{"formula": "Si(100)-(2×1), with one Cl on each dimer atom", "case": "S atom (in O2S; bonded to 2 O, and to Si of the surface) of reacted SO2 (inserted into a surface Si-Si bond), coverage 0.85 per nm²", "xc": "r2SCAN ΔSCF on r2SCAN+rVV10 geometries", "remark": "not checked against measurements; other products may be lower", "initial-state part of the S 2p3/2 shift (relative to S bonded to 2 O in gaseous SO2) [eV]": -0.35}